| Crystal | Symmetry | Case | Functional | Remark | Result | measured |
|---|---|---|---|---|---|---|
| YNbPd$_{2}$Sn$_{2}$ | Pmn2$_{1}$ | - | r2SCAN + spin-orbit coupling | The undoped crystal's own electrons and holes change the coefficient by 10 μV/K or more up to 10¹⁹ per cm³ at 600 K and up to 10²⁰ at 900 K, and the second set's often at heavier doping and lower temperature too. Those values, of which some even have their sign reversed, hang on the gap, and on giving electrons and holes the same relaxation time. HSE06 gives these bands a gap of 0.54 eV | undoped Seebeck coefficient with scattering by density of states (300 K) -191 μV/K | - |
| TiCuAu2 | Pmmm | - | r²SCAN | - | magnetic moment 0.00 μB per atom | - |
| BaYAu$_{2}$Ge$_{2}$ | P$\bar{3}$m1 | - | r²SCAN | - | field gradient Vzz (Au) 34.5 ×10²¹ V/m²; field gradient's asymmetry (Au) 0.00; quadrupole coupling size (Au) 457 MHz; highest NQR line (Au) 228 MHz; field gradient Vzz (Ge) 0.94 ×10²¹ V/m² | - |
| Nb$_{2}$IrPd | P4/mmm | Mössbauer signal from 193Ir nuclei | r²SCAN | - | quadrupole splitting (Ir) -0.71 mm/s; field gradient Vzz (Ir) -4.62 ×10²¹ V/m²; field gradient's asymmetry (Ir) 0.00 | - |
| La$_{2}$NiIrGa | P4/nmm | Mössbauer signal from 193Ir nuclei | r²SCAN | - | quadrupole splitting (Ir) 2.27 mm/s; field gradient Vzz (Ir) 14.7 ×10²¹ V/m²; field gradient's asymmetry (Ir) 0.00 | - |
| Cs$_{2}$AuCl$_{5}$ | I4mm | - | r2SCAN+rVV10 | - | quadrupole coupling size (Au) 146 MHz; highest NQR line (Au) 72.8 MHz | - |
| Ruddlesden-Popper K$_{3}$Zn$_{2}$F$_{7}$ | - | interstitial potassium (K$_{i}$), defect formation energy minimized over growth conditions | r2SCAN with HSE06 band edges | - | formation energy with Fermi level at valence band top (charge +1) -2.39 eV | - |
| hexagonal Pd$_{2}$Ge(10$\bar{1}$0)/hexagonal ZnO(10$\bar{1}$0) | - | - | r2SCAN+rVV10 with HSE06 band edges | this method failed a lab check: a barrier's change between two metals on one substrate | electron barrier 0.22 eV; hole barrier 2.30 eV | - |
| C$_{15}$H$_{9}$BrCl$_{2}$O | P$\bar{1}$ | - | r2SCAN+rVV10 shifted to the HSE06 gap | - | calculated onset above band gap 0.16 eV | - |
| U4Os7Ge6 | Im-3m | 189Os Mössbauer spectrum | r²SCAN | - | mean isomer shift against a source of ¹⁸⁹Ir -0.15 mm/s | - |
| CCTO (CaCu$_{3}$Ti$_{4}$O$_{12}$) | - | temp. 300 K | r²SCAN | - | median free path (heat carriers) 14 nm; median speed (heat carriers) 4.0 km/s; median lifetime (heat carriers) 3.6 ps | - |
| Ba$_{3}$Ta$_{2}$S$_{8}$ | P2/m | - | HSE06 + spin-orbit coupling | - | undoped Seebeck coefficient (best conducting, 600 K) -204 μV/K; undoped Seebeck coefficient (second, 600 K) -663 μV/K; undoped Seebeck coefficient (third, 600 K) -403 μV/K | - |
| VRu3Ir | P21/m | - | r²SCAN | - | quadrupole coupling size (Ir) 84.7 MHz; highest NQR line (Ir) 44.6 MHz | - |
| ZrIrPdGa | I$\bar{4}$m2 | Mössbauer signal from 193Ir nuclei | r²SCAN | - | quadrupole splitting (Ir) -1.96 mm/s; field gradient Vzz (Ir) -12.7 ×10²¹ V/m²; field gradient's asymmetry (Ir) 0.00 | - |
| RbMnGaF$_{6}$ | P312 | - | r2SCAN + spin-orbit coupling | - | magnetic anisotropy constant -0.0086 MJ/m³; magnetic anisotropy energy -0.0082 meV per magnetic atom | - |
| NaIrH$_{2}$Cl$_{8}$ | C2/m | - | r2SCAN+rVV10 | - | field gradient Vzz (Ir) 28.5 ×10²¹ V/m²; field gradient's asymmetry (Ir) 0.05 | - |
| Ba$_{2}$LaHfO$_{6}$ | C2/m | - | HSE06 | - | sizes of the largest moments within atomic spheres (O) 0.45 μB | - |
| CsMo6Se7 | R-3 | - | r²SCAN | - | bulk over shear modulus 3.43; transverse sound speed 1.28 km/s; mean sound speed 1.44 km/s; Debye temperature 148 K | - |
| NiGaCr$_{4}$Se$_{8}$ | F$\bar{4}$3m | - | r²SCAN | - | Curie Weiss temperature 48 K | - |
| Yb$_{3}$Ge$_{5}$/AlAs(001) interface | - | - | r2SCAN with HSE06 band edges | this method failed a lab check: a barrier's change between two contacts on one III–V crystal; this method failed a lab check: a barrier's change between two nitrides or other such compounds on Si or Ge | electron barrier 0.48 eV | - |
| Sc$_{2}$FeZn | P4/mmm | - | r²SCAN | - | Curie temperature 778 K; mean field temperature 1100 K; Curie Weiss temperature 1100 K; magnon bandwidth 411 meV; spin wave stiffness 1450 meV Å²; exchange stiffness 9.5 pJ/m | - |
| Ca$_{5}$NbN$_{4}$F$_{2}$ | Amm2 | - | r²SCAN | - | formation energy -1.92 eV per atom | - |
| h-YInO$_{3}$ | - | interstitial oxygen (O$_{i}$) | r2SCAN with HSE06 band edges | further charges may be stable | transition level above valence band (0/-2) 2.17 eV; transition level below conduction band (0/-2) 1.40 eV | - |
| SrTiO$_{3}$ | P4mm | - | GW (G0W0 from r2SCAN) | - | calculated band gap 3.49 eV | SrTiO3 (cubic perovskite, Pm-3m): band gap = 3.2 eV |
| Bi2Te3-type In2Te3 | R-3m | holes | r2SCAN + spin-orbit coupling | The undoped crystal's own electrons and holes change the coefficient by 10 μV/K or more up to 10²¹ per cm³ at 300 K, up to 10²¹ at 600 K and up to 10²¹ at 900 K, and the second set's often at heavier doping and lower temperature too. Those values hang on the overlap, and on giving electrons and holes the same relaxation time. r2SCAN can close a real gap. HSE06 gives these bands no gap | highest power factor over relaxation time (900 K) 0.68 ×10¹⁰ W/(m K² s) | - |
| CoPt$_{3}$ | Cmmm | - | r2SCAN + spin-orbit coupling | - | orbital moments (spins along c, Co) 0.061 μB; orbital moments (spins along a, Co) 0.063 μB | - |
| V$_{5}$W$_{4}$Fe | P4/mmm | - | r2SCAN + spin-orbit coupling | - | magnetic anisotropy constant -1.30 MJ/m³; magnetic anisotropy energy -0.38 meV per magnetic atom | - |
| VFe$_{6}$Si | P4/mmm | - | r²SCAN | - | universal anisotropy index 1.3 | - |
| C$_{17}$H$_{11}$AuClN$_{5}$Pt | Cmc2$_{1}$ | Mössbauer signal from 197Au nuclei | r2SCAN+rVV10 | - | quadrupole splitting (Au) -6.62 mm/s; field gradient Vzz (Au) -62.0 ×10²¹ V/m²; field gradient's asymmetry (Au) 0.19 | - |
| CuMgP$_{4}$O$_{12}$ | C2/c | temp. 300 K | r²SCAN | - | lattice thermal conductivity 2.4 W/(m K); isotopically pure lattice thermal conductivity 2.4 W/(m K); lattice thermal diffusivity 1.1 mm²/s; heat capacity weighted anharmonic linewidth percent of frequency 2.2 | - |
| Ba$_{2}$Sr$_{6}$Ca | C2/m | - | r²SCAN | - | plasma frequency 0.62 eV; rms Fermi velocity 1.94 ×10⁵ m/s; resistivity times mean free path 294 ×10⁻¹⁶ Ω m²; lowest plasma frequency 0.40 eV; highest plasma frequency 0.73 eV; resistivity times mean free path along best axis 214 ×10⁻¹⁶ Ω m² | - |
| BaAuI$_{6}$ | P$\bar{1}$ | - | r2SCAN+rVV10 | - | field gradient Vzz (Au) 10.2 ×10²¹ V/m²; field gradient's asymmetry (Au) 0.45 | - |